| formula | case | method | Voronoi atomic spin population ρ [electrons] |
|---|---|---|---|
| silicon-I | Au$_{\mathrm{Si}}$–Al$_{\mathrm{Si}}$ pair, charge -1, spin 1/2, about Cs symmetry, nucleus: Si with 3 Si at 2.32 to 2.36 Å and 1 Au at 2.36 Å, 4.11 Å from the atom with the most spin | DD-PBE0 on HSE06 geometries | 0.008 |